Calculated properties

* tetragonal ordered Hf$_{0.2}$Zr$_{0.8}$O$_2$ (I4/m, No. 87): PBE volume 11.2 Å³/atom
* Ru4Co3 (R-3m): PET-OMat-S (machine-learned potential) volume 12.7 Å³/atom